formula	space group	case	theory	remark	result
tetragonal silver indium diselenide	-	biaxial ε∥ = +1%, (110) plane	r2SCAN meta-GGA	-	E_strain 1.225 meV per atom; direction-averaged in-plane stress σip (positive for tension) 0.719 GPa
monoclinic cesium hexabromotantalate(V) (CsTaBr6)	No. 12	fixed CsTaCl6 cell	DFT (PBEsol)	-	computed band-gap energy 1.5 eV
tetragonal HfZr2Li3	No. 139	-	r2SCAN meta-GGA	-	density ρ 5.662 g/cc; average nearest-neighbor distance ⟨dNN⟩ 2.883 Å; lattice parameter a 4.714 Å; lattice parameter c 20.15 Å; Li-site bond length averaged over the 8 nearest neighbours 2.894 Å
monoclinic La4SiGe3	No. 8	-	DFT (PBEsol)	-	E_f -0.8 eV per atom
monoclinic Hg2Zn2S3Te	No. 8	-	HSE06 hybrid DFT	-	computed band-gap energy 1.0 eV
tetragonal CrCoPt2	No. 123	+4.5% biaxial (001) strain at constant perpendicular cell length	HSE12s	doubtful: it relaxed to a cell whose proportions differ from the given one's by over 8%	computed band-gap energy 0.0 eV
CaSiSeO6	P312	-	DFT (PBEsol)	-	electron effective mass m* 0.63 m_e
Pb5HgS6	C2/m	+0.8% biaxial strain in the (001) plane	HSE06 hybrid DFT	-	computed minimum direct band gap 1.473 eV; E_strain 0.684 meV per atom; direction-averaged in-plane stress σip (positive for tension) 0.575 GPa
tetragonal Hf3Ga2	No. 127	-	DFT (PBEsol)	-	average volume per atom 19 A^3/atom
Ge7C	Pm	-	SevenNet-0 (machine-learned potential)	doubtful: it relaxed to a cell whose proportions differ from the given one's by over 8%	E_f 0.3 eV per atom
trigonal Cd2Hg2STe3	No. 156	biaxial ε∥ = -1%, (0001) plane	rev-vdW-DF2	-	E_strain 1.433 meV per atom; direction-averaged in-plane stress σip (positive for tension) -0.680 GPa
orthorhombic TiAg6Al5	No. 65	-	r2SCAN meta-GGA	-	density ρ 6.982 g/cc; average nearest-neighbor distance ⟨dNN⟩ 2.789 Å; lattice parameter a 4.069 Å; lattice constant b 12.27 Å; lattice parameter c 7.906 Å; mean first-shell distance at the Ag site 2.917 Å
monoclinic Pb3Zn2Sn3S8	No. 8	-	PET-OMAD-S (machine-learned potential)	without LO-TO splitting	highest phonon wavenumber at q = 0 (without LO–TO splitting) 257 cm-1
SrCa2Cu9	R-3m	-	WC	-	near-Fermi-level density of states (DOS, window half-width ≈ 0.4 eV) 0.442 states/eV per atom
tetragonal TiMnIrPd	No. 131	-	optB86b-vdW	-	magnetic moment per atom 0.9 μ_B/atom
cubic Mn3Ge	No. 221	under +4.5% shear between [001] and [110]	DFT (PBEsol)	-	average nearest-neighbor distance ⟨dNN⟩ 2.500 Å; shortest Ge nearest-neighbour distance 2.500 Å; maximum first-shell Ge–neighbour separation r_max 2.581 Å
orthorhombic ZrTiIr	No. 74	biaxial ε∥ = -1%, (001) plane	r2SCAN meta-GGA	-	near-Fermi-level density of states (DOS, window half-width ≈ 0.2 eV) 0.713 states/eV per atom; E_strain 3.071 meV per atom; direction-averaged in-plane stress σip (positive for tension) -2.635 GPa
Hf3PN	Cmcm	-	r2SCAN meta-GGA	-	bulk modulus 194 GPa
orthorhombic Pb3Si2C3	No. 42	-	OFR2	-	near-Fermi-level density of states (DOS, window half-width ≈ 0.2 eV) 0.539 states/eV per atom
Cd8SeTe7	R3m	-	HSE06 hybrid DFT	-	computed minimum direct band gap 1.275 eV
trigonal Fe2Ga2S5	No. 164	-	BEEF-vdW	not the ground state	average volume per atom 20 A^3/atom
Ir3Rh3Pt2Al8	C2/m	-	PET-MAD-S 1.6 (machine-learned potential)	doubtful: it relaxed to a cell whose proportions differ from the given one's by over 8%	lowest zone-centre optic mode frequency (negative when imaginary) 78.57 cm-1
tetragonal Sr3NiN2O	No. 123	+1.5% biaxial (001) strain at constant perpendicular cell length	HSE06 hybrid DFT	-	computed band-gap energy 2.6 eV
LiNbIrTl	F-43m	-	vdW-DF-C09	-	lowest zone-centre optic mode frequency (negative when imaginary) 153.9 cm-1
rhombohedral Ga4Al3SbAs6	No. 160	under +1.5% shear between [11-20] and [0001]	HSE06 hybrid DFT	-	computed minimum direct band gap 0.750 eV; E_strain 0.651 meV per atom; shear stress τ 0.587 GPa
monoclinic Ca2LaYCu2Se6	No. 6	-	HSE06 hybrid DFT	-	E_f -1.7 eV per atom
tetragonal HfRhIn5	No. 123	-	r2SCAN meta-GGA	-	E_f -0.3 eV per atom
rhombohedral MgCr3VSe8	No. 160	fixed MgCr3VS8 cell	HSE06 hybrid DFT	-	magnetic moment per atom 0.7 μ_B/atom
Ta2MoS6	-	sheet	r2SCAN meta-GGA	-	near-Fermi-level density of states (DOS, window half-width ≈ 0.2 eV) 0.587 states/eV per atom
monoclinic Cd4GeSiO8	No. 10	biaxial ε∥ = +2.4%, (010) plane	rev-vdW-DF2	-	average volume per atom 12 A^3/atom
monoclinic C14H24Sn2	No. 12	-	r2SCAN+D3(BJ)	-	average volume per atom 11 A^3/atom
orthorhombic tristrontium diarsenide (Sr3As2)	No. 43	-	TASK	-	electron effective mass m* 0.35 m_e